DFT results

According to DFT (r2SCAN), SrGa2Sn3 [Cmcm] has a magnetic moment per atom of 0.0 μ_B/atom.
At the DFT (r2SCAN) level, WNiCu2 [P-3] (remark: the magnetic order is undecided) shows a magnetic moment per atom of 0.0 μ_B/atom.
At the DFT (r2SCAN) level, RbTiCdAs2 [Pbcm] (remark: the magnetic order is undecided) shows a magnetic moment per atom of 0.2 μ_B/atom.
According to DFT (r2SCAN), RaRhCuH6 [P312] has a magnetic moment per atom of 0.0 μ_B/atom.